Simulation summary

[r2SCAN+U+rVV10 and HSE06] CoMnO₄ (Pmc2₁) (remark: signs depend on the cell's orientation): piezoelectric polarisation per unit strain, e15 = 0.09 C m⁻², piezoelectric polarisation per unit strain, e24 = 0.08 C m⁻², piezoelectric polarisation per unit strain, e31 = 0.02 C m⁻², piezoelectric polarisation per unit strain, e32 = 0.02 C m⁻², piezoelectric polarisation per unit strain, e33 = -0.02 C m⁻²
[DFT (r2SCAN)] FeSi₄P₄ (P1) (remark: signs depend on the cell's orientation): piezoelectric polarisation per unit strain, e21 = 0.00 C m⁻², piezoelectric polarisation per unit strain, e22 = 0.16 C m⁻², piezoelectric polarisation per unit strain, e23 = 0.11 C m⁻², piezoelectric polarisation per unit strain, e24 = 0.02 C m⁻², piezoelectric polarisation per unit strain, e25 = 0.01 C m⁻², piezoelectric polarisation per unit strain, e26 = 0.02 C m⁻²
[DFT (r2SCAN)] PtSnS (Pca2₁) (remark: signs depend on the cell's orientation): piezoelectric polarisation per unit strain, e15 = -0.16 C m⁻², piezoelectric polarisation per unit strain, e24 = -0.07 C m⁻², piezoelectric polarisation per unit strain, e31 = -0.31 C m⁻², piezoelectric polarisation per unit strain, e32 = 0.00 C m⁻², piezoelectric polarisation per unit strain, e33 = 0.07 C m⁻²
[r2SCAN+rVV10 and r2SCAN] ZnIn2Se3S (P1) (remark: signs depend on the cell's orientation): piezoelectric polarisation per unit strain, e11 = 0.01 C m⁻², piezoelectric polarisation per unit strain, e12 = 0.01 C m⁻², piezoelectric polarisation per unit strain, e13 = 0.01 C m⁻², piezoelectric polarisation per unit strain, e14 = 0.19 C m⁻², piezoelectric polarisation per unit strain, e15 = 0.04 C m⁻², piezoelectric polarisation per unit strain, e16 = 0.01 C m⁻²
[r2SCAN+U and HSE06] CuInCr4Se8 (F-43m) (remark: signs depend on the cell's orientation): piezoelectric polarisation per unit strain, e14 = 0.09 C m⁻²
[r2SCAN+U and HSE06] MnScF7 (P21) (remark: signs depend on the cell's orientation): piezoelectric polarisation per unit strain, e14 = -0.01 C m⁻², piezoelectric polarisation per unit strain, e16 = 0.13 C m⁻², piezoelectric polarisation per unit strain, e21 = -0.02 C m⁻², piezoelectric polarisation per unit strain, e22 = -0.01 C m⁻², piezoelectric polarisation per unit strain, e23 = -0.07 C m⁻², piezoelectric polarisation per unit strain, e25 = 0.01 C m⁻²
[DFT (r2SCAN)] Be₂Sn₂AsP₃ (C2) (remark: signs depend on the cell's orientation): piezoelectric polarisation per unit strain, e14 = -0.02 C m⁻², piezoelectric polarisation per unit strain, e16 = 0.04 C m⁻², piezoelectric polarisation per unit strain, e21 = 0.01 C m⁻², piezoelectric polarisation per unit strain, e22 = -0.03 C m⁻², piezoelectric polarisation per unit strain, e23 = -0.08 C m⁻², piezoelectric polarisation per unit strain, e25 = -0.03 C m⁻²
[r2SCAN and HSE06] MnGa₂TeS₃ (P1) (remark: signs depend on the cell's orientation): piezoelectric polarisation per unit strain, e31 = 0.01 C m⁻², piezoelectric polarisation per unit strain, e32 = 0.09 C m⁻², piezoelectric polarisation per unit strain, e33 = -0.05 C m⁻², piezoelectric polarisation per unit strain, e34 = 0.00 C m⁻², piezoelectric polarisation per unit strain, e35 = -0.09 C m⁻², piezoelectric polarisation per unit strain, e36 = 0.14 C m⁻²
[r2SCAN+rVV10 and HSE06] MgMnGa₄Se₈ (P4̄) (remark: signs depend on the cell's orientation): piezoelectric polarisation per unit strain, e14 = 0.10 C m⁻², piezoelectric polarisation per unit strain, e15 = 0.01 C m⁻², piezoelectric polarisation per unit strain, e31 = -0.01 C m⁻², piezoelectric polarisation per unit strain, e36 = 0.16 C m⁻²
[DFT (r2SCAN)] Y₂AgBiO₆ (R3) (remark: signs depend on the cell's orientation): piezoelectric polarisation per unit strain, e11 = -0.06 C m⁻², piezoelectric polarisation per unit strain, e14 = 0.11 C m⁻², piezoelectric polarisation per unit strain, e15 = 0.07 C m⁻², piezoelectric polarisation per unit strain, e22 = 0.00 C m⁻², piezoelectric polarisation per unit strain, e31 = -0.83 C m⁻², piezoelectric polarisation per unit strain, e33 = -1.46 C m⁻²
[r2SCAN+rVV10 and r2SCAN] 4H-CdBr₂ (remark: signs depend on the cell's orientation): piezoelectric polarisation per unit strain, e15 = 0.02 C m⁻², piezoelectric polarisation per unit strain, e31 = 0.00 C m⁻², piezoelectric polarisation per unit strain, e33 = 0.00 C m⁻²
[r2SCAN and PBEsol+U] ordered Cr₂Se₁.₅S₁.₅ (R3) (remark: signs depend on the cell's orientation): piezoelectric polarisation per unit strain, e11 = 0.07 C m⁻², piezoelectric polarisation per unit strain, e14 = 0.06 C m⁻², piezoelectric polarisation per unit strain, e15 = 0.00 C m⁻², piezoelectric polarisation per unit strain, e22 = -0.04 C m⁻², piezoelectric polarisation per unit strain, e31 = 0.07 C m⁻², piezoelectric polarisation per unit strain, e33 = -0.06 C m⁻²
[DFT (r2SCAN)] KBePO₄ (Pna2₁) (remark: signs depend on the cell's orientation): piezoelectric polarisation per unit strain, e15 = 0.21 C m⁻², piezoelectric polarisation per unit strain, e24 = 0.26 C m⁻², piezoelectric polarisation per unit strain, e31 = 0.13 C m⁻², piezoelectric polarisation per unit strain, e32 = 0.15 C m⁻², piezoelectric polarisation per unit strain, e33 = -0.27 C m⁻²
[DFT (r2SCAN)] Cu₂MgSiSe₂S₂ (C2) (remark: signs depend on the cell's orientation): piezoelectric polarisation per unit strain, e14 = 0.13 C m⁻², piezoelectric polarisation per unit strain, e16 = -0.18 C m⁻², piezoelectric polarisation per unit strain, e21 = -0.11 C m⁻², piezoelectric polarisation per unit strain, e22 = -0.03 C m⁻², piezoelectric polarisation per unit strain, e23 = 0.12 C m⁻², piezoelectric polarisation per unit strain, e25 = 0.05 C m⁻²
[r2SCAN+U+rVV10 and PBEsol+U] W₆PCl₁₇ (C2) (remark: signs depend on the cell's orientation): piezoelectric polarisation per unit strain, e14 = 0.01 C m⁻², piezoelectric polarisation per unit strain, e16 = 0.09 C m⁻², piezoelectric polarisation per unit strain, e21 = 0.07 C m⁻², piezoelectric polarisation per unit strain, e22 = 0.13 C m⁻², piezoelectric polarisation per unit strain, e23 = 0.07 C m⁻², piezoelectric polarisation per unit strain, e25 = 0.00 C m⁻²
[DFT (r2SCAN)] Na₅Er₄Si₄O₁₆F (I4̄) (remark: signs depend on the cell's orientation): piezoelectric polarisation per unit strain, e14 = -0.07 C m⁻², piezoelectric polarisation per unit strain, e15 = -0.01 C m⁻², piezoelectric polarisation per unit strain, e31 = -0.33 C m⁻², piezoelectric polarisation per unit strain, e36 = -0.08 C m⁻²